Calculated properties

Task: estimate the r2SCAN meta-GGA result for Pb4SnSe3Te2 (I4mm, #107) ((001) plane strained biaxially by +2%).
Answer: strain energy Es 8.919 meV per atom and mean in-plane normal stress in the tension-positive convention 2.184 GPa